Compound  Space group  Case  Method  Remark  Distance from the P defect atom to the nearest Si site of the perfect lattice [Å]
orthorhombic TiSi2  Fddd  P on Si's site near Si on Ti's site, cell axes in order of increasing length a, b, c  r²SCAN  another form has nearly the same energy  0.19
cubic NiSi2  Fm-3m  P on Si's site near Si on Ni's site  r²SCAN  the real crystal may never be dilute in its defects  0.18